Computed values

With r²SCAN, we obtain for La₅Ge₄ [Pnma, No. 62] a lanthanum 5d occupation number per atom of 2.0, a lanthanum 5d band centre (filled states only, Fermi level at zero) of -1.95 eV, a lanthanum 4f occupation number per atom of 0.2, a lanthanum 4f band centre (filled states only, Fermi level at zero) of -1.26 eV, a germanium 4s occupation number per atom of 1.4 and a germanium 4s band centre (filled states only, Fermi level at zero) of -7.82 eV.

With r²SCAN, we obtain for Ba2HoNbO6 [Fm-3m] a barium 5p occupation number per atom of 5.9, a Ba 5p-band center vs. VBM (occupied states) of -10.77 eV, a holmium 5d occupation number per atom of 1.4, a Ho 5d-band center vs. VBM (occupied states) of -2.40 eV, a niobium 4d occupation number per atom of 2.6 and a Nb 4d-band center vs. VBM (occupied states) of -3.21 eV.

With r2SCAN+U, we obtain for Cs₂Cu₃CrF₁₂ [R-3m, No. 166] a fluorine 2p occupation number per atom of 5.7 and a F 2p-band center vs. VBM (occupied states) of -2.99 eV.

With r²SCAN, we obtain for Sc₃CrB₇ [Cmcm, No. 63] a scandium 3d occupation number per atom of 1.8, a scandium 3d band centre (filled states only, Fermi level at zero) of -2.57 eV, a chromium 3d occupation number per atom of 5.0, a chromium 3d band centre (filled states only, Fermi level at zero) of -2.31 eV, a boron 2p occupation number per atom of 2.6 and a boron 2p band centre (filled states only, Fermi level at zero) of -3.92 eV.

With r²SCAN, we obtain for Ag₂Zn(CO₃)₂ [R-3, No. 148] a silver 4d occupation number per atom of 9.9, an Ag 4d-band center vs. VBM (occupied states) of -1.65 eV, a zinc 3d occupation number per atom of 10, a Zn 3d-band center vs. VBM (occupied states) of -4.73 eV, a carbon 2p occupation number per atom of 1.4 and a C 2p-band center vs. VBM (occupied states) of -6.89 eV.

With r2SCAN+U, we obtain for Ba₂MnNbO₆ [Pnma, No. 62] a barium 5p occupation number per atom of 5.9, a Ba 5p-band center vs. VBM (occupied states) of -11.06 eV, a manganese 3d occupation number per atom of 4.9, a Mn 3d-band center vs. VBM (occupied states) of -3.73 eV, a niobium 4d occupation number per atom of 2.6 and a Nb 4d-band center vs. VBM (occupied states) of -4.23 eV.

Calculations on CaAgSn [P-6m2] with r²SCAN yield a silver 4d occupation number per atom of 9.8, a silver 4d band centre (filled states only, Fermi level at zero) of -5.22 eV, a tin 5s occupation number per atom of 1.6, a tin 5s band centre (filled states only, Fermi level at zero) of -7.53 eV, a tin 5p occupation number per atom of 3.7 and a tin 5p band centre (filled states only, Fermi level at zero) of -2.26 eV.

With r²SCAN, we obtain for ZrIrCu [Cmcm] a zirconium 4d occupation number per atom of 3.0, a zirconium 4d band centre (filled states only, Fermi level at zero) of -2.65 eV, an iridium 5d occupation number per atom of 8.1, an iridium 5d band centre (filled states only, Fermi level at zero) of -2.96 eV, a copper 3d occupation number per atom of 9.7 and a copper 3d band centre (filled states only, Fermi level at zero) of -2.94 eV.

With r2SCAN+U, we obtain for La2CoMnO6 [P21/c] a manganese 3d occupation number per atom of 4.8, a Mn 3d-band center vs. VBM (occupied states) of -4.24 eV, an oxygen 2p occupation number per atom of 4.9 and an O 2p-band center vs. VBM (occupied states) of -2.93 eV.

With r²SCAN, we obtain for Ni₈As [I4/mmm, No. 139] a nickel 3d occupation number per atom of 8.8, a nickel 3d band centre (filled states only, Fermi level at zero) of -2.18 eV, an arsenic 4s occupation number per atom of 1.7, an arsenic 4s band centre (filled states only, Fermi level at zero) of -12.71 eV, an arsenic 4p occupation number per atom of 3.8 and an arsenic 4p band centre (filled states only, Fermi level at zero) of -5.82 eV.

With r²SCAN, we obtain for Cu2CoGeSe4 [Pmn21] a germanium 4p occupation number per atom of 2.2, a selenium 4p occupation number per atom of 4.7 and a Se 4p-band center vs. VBM (occupied states) of -3.81 eV.

With r²SCAN, we obtain for Rb₃(AsF₆)Cl₂ [C2/m, No. 12] a chlorine 3p occupation number per atom of 5.8, a Cl 3p-band center vs. VBM (occupied states) of -0.41 eV, a fluorine 2p occupation number per atom of 5.6 and a F 2p-band center vs. VBM (occupied states) of -4.33 eV.

With r²SCAN, we obtain for YCu₄Ag [F-43m, No. 216] an yttrium 4d occupation number per atom of 2.5, an yttrium 4d band centre (filled states only, Fermi level at zero) of -2.64 eV, a copper 3d occupation number per atom of 9.7, a copper 3d band centre (filled states only, Fermi level at zero) of -3.07 eV, a silver 4d occupation number per atom of 9.8 and a silver 4d band centre (filled states only, Fermi level at zero) of -5.10 eV.

Calculations on La₂NiRuB₂N₂ [P-4m2, No. 115] with r²SCAN yield a lanthanum 5d occupation number per atom of 1.6, a lanthanum 5d band centre (filled states only, Fermi level at zero) of -3.33 eV, a lanthanum 4f occupation number per atom of 0.2, a lanthanum 4f band centre (filled states only, Fermi level at zero) of -2.56 eV, a nickel 3d occupation number per atom of 8.8 and a nickel 3d band centre (filled states only, Fermi level at zero) of -2.05 eV.

Calculations on Cs₆Au₂OCl₂ [C2/m, No. 12] with r2SCAN+rVV10 yield a chlorine 3p occupation number per atom of 5.8 and a Cl 3p-band center vs. VBM (occupied states) of -3.25 eV.

With r²SCAN, we obtain for Ag2Au4In3 [C2/m] a silver 4d occupation number per atom of 9.8, a silver 4d band centre (filled states only, Fermi level at zero) of -4.81 eV, a gold 5d occupation number per atom of 9.7, a gold 5d band centre (filled states only, Fermi level at zero) of -4.88 eV, an indium 5s occupation number per atom of 1.4 and an indium 5s band centre (filled states only, Fermi level at zero) of -5.80 eV.

Calculations on Ta2NiRh [P4mm] with r²SCAN yield a tantalum 5d occupation number per atom of 3.9, a tantalum 5d band centre (filled states only, Fermi level at zero) of -2.72 eV, a nickel 3d occupation number per atom of 8.8, a nickel 3d band centre (filled states only, Fermi level at zero) of -2.06 eV, a rhodium 4d occupation number per atom of 8.3 and a rhodium 4d band centre (filled states only, Fermi level at zero) of -3.11 eV.

Calculations on Cu₃Pd₄O₁₂ [Im-3, No. 204] with r²SCAN yield a copper 3d occupation number per atom of 9.0, a copper 3d band centre (filled states only, Fermi level at zero) of -3.43 eV, a palladium 4d occupation number per atom of 7.9, a palladium 4d band centre (filled states only, Fermi level at zero) of -4.36 eV, an oxygen 2p occupation number per atom of 4.9 and an oxygen 2p band centre (filled states only, Fermi level at zero) of -3.91 eV.

Calculations on BiCdInCl₆ [P-31c, No. 163] with r2SCAN+rVV10 yield a bismuth 6s occupation number per atom of 2.0, a Bi 6s-band center vs. VBM (occupied states) of -9.89 eV, a bismuth 6p occupation number per atom of 1.8, a cadmium 4d occupation number per atom of 10, a Cd 4d-band center vs. VBM (occupied states) of -7.91 eV and an indium 5s occupation number per atom of 2.0.

With r2SCAN+U, we obtain for Ag₂Pu₂O₇ [C2/m, No. 12] an oxygen 2p occupation number per atom of 4.5 and an O 2p-band center vs. VBM (occupied states) of -3.22 eV.

Calculations on Sr₁₀CoFe₄Mo₅O₃₀ [P1, No. 1] with r2SCAN+U yield a cobalt 3d occupation number per atom of 7.1, a Co 3d-band center vs. VBM (occupied states) of -3.82 eV, an iron 3d occupation number per atom of 6.1, a Fe 3d-band center vs. VBM (occupied states) of -4.28 eV, a molybdenum 4d occupation number per atom of 3.4 and a Mo 4d-band center vs. VBM (occupied states) of -6.11 eV.

With r2SCAN+rVV10, we obtain for CsCeP2S6 [P21/c] a sulfur 3p occupation number per atom of 4.6 and a S 3p-band center vs. VBM (occupied states) of -3.04 eV.

Calculations on YV₂Pd₉ [P4/mmm, No. 123] with r²SCAN yield an yttrium 4d occupation number per atom of 2.0, an yttrium 4d band centre (filled states only, Fermi level at zero) of -3.05 eV, a vanadium 3d occupation number per atom of 3.6, a vanadium 3d band centre (filled states only, Fermi level at zero) of -1.93 eV, a palladium 4d occupation number per atom of 9.3 and a palladium 4d band centre (filled states only, Fermi level at zero) of -3.00 eV.

With r²SCAN, we obtain for CsGd(NH₂)₄ [Cc, No. 9] a nitrogen 2p occupation number per atom of 4.4, a N 2p-band center vs. VBM (occupied states) of -2.64 eV, a hydrogen 1s occupation number per atom of 0.4 and a H 1s-band center vs. VBM (occupied states) of -5.57 eV.

With r²SCAN, we obtain for La₂Zr₂O₅S₂ [I4/mmm, No. 139] an oxygen 2p occupation number per atom of 4.9, an O 2p-band center vs. VBM (occupied states) of -3.24 eV, a sulfur 3p occupation number per atom of 4.7 and a S 3p-band center vs. VBM (occupied states) of -1.29 eV.

With r²SCAN, we obtain for DyAsS [Pnma, No. 62] a dysprosium 5d occupation number per atom of 2.0, an arsenic 4s occupation number per atom of 1.7, an arsenic 4s band centre (filled states only, Fermi level at zero) of -10.96 eV, an arsenic 4p occupation number per atom of 3.4, a sulfur 3p occupation number per atom of 4.7 and a sulfur 3p band centre (filled states only, Fermi level at zero) of -3.34 eV.

Calculations on La₂HfIr₄Si₃ [P-4m2, No. 115] with r²SCAN yield an iridium 5d occupation number per atom of 8.0, an iridium 5d band centre (filled states only, Fermi level at zero) of -3.31 eV, a silicon 3p occupation number per atom of 2.8 and a silicon 3p band centre (filled states only, Fermi level at zero) of -4.03 eV.

Calculations on ScMgHf₂N [P4/mmm, No. 123] with r²SCAN yield a scandium 3d occupation number per atom of 1.9, a scandium 3d band centre (filled states only, Fermi level at zero) of -1.75 eV, a hafnium 5d occupation number per atom of 3.1, a hafnium 5d band centre (filled states only, Fermi level at zero) of -1.98 eV, a nitrogen 2p occupation number per atom of 4.1 and a nitrogen 2p band centre (filled states only, Fermi level at zero) of -5.11 eV.

Calculations on TlBa₃US₆ [R-3c, No. 167] with r2SCAN+rVV10 yield a thallium 6s occupation number per atom of 1.9, a Tl 6s-band center vs. VBM (occupied states) of -4.05 eV, a thallium 6p occupation number per atom of 1.0, a barium 5p occupation number per atom of 6.0, a Ba 5p-band center vs. VBM (occupied states) of -12.51 eV and a uranium 6d occupation number per atom of 2.8.

Calculations on K₃As₂Br₆Cl₃ [P-3m1, No. 164] with r2SCAN+rVV10 yield a potassium 3p occupation number per atom of 6.0, a K 3p-band center vs. VBM (occupied states) of -12.99 eV, an arsenic 4s occupation number per atom of 1.9, an As 4s-band center vs. VBM (occupied states) of -9.66 eV, an arsenic 4p occupation number per atom of 2.4 and a bromine 4p occupation number per atom of 5.4.

With r²SCAN, we obtain for LiInSiF6 [P312] a fluorine 2p occupation number per atom of 5.6 and a F 2p-band center vs. VBM (occupied states) of -4.46 eV.

With r²SCAN, we obtain for CaAcZnGa [F-43m] a gallium 4s occupation number per atom of 1.3, a gallium 4s band centre (filled states only, Fermi level at zero) of -5.87 eV, a gallium 4p occupation number per atom of 2.6 and a gallium 4p band centre (filled states only, Fermi level at zero) of -1.46 eV.